PtPd₃La₂Sb₄ (P-4m2) | DFT-r2SCAN | field gradient Vzz (La) -0.36 ×10²¹ V/m² | field gradient's asymmetry (La) 0.88 | quadrupole coupling size (La) 1.81 MHz | highest NQR line (La) 0.357 MHz